Calculated properties

## a-InGaZnO4, In atom (bonded to 4 O and 1 H; to 5 O without the defect; 2.00 Å from the defect) at interstitial H (charge -1; as H on metal; nearest metals Ga at 1.8 Å, In at 2.0 Å, Zn at 2.3 Å, Ga at 2.9 Å and In at 3.2 Å)
HSE06 on r²SCAN geometries results
remark: such values missed their lab check, which had only other elements; a learned potential made the glass; usually not the lowest form at this charge; includes a lasting rearrangement of the glass
quadrupole coupling constant C_Q of ¹¹⁵In: 300 MHz